First-principles data

- F6LiOs [R-3]: HSE06 formation energy per atom -2.27 eV atom⁻¹
- CdMnNbO6Zn [P1]: PBEsol formation energy per atom -1.84 eV atom⁻¹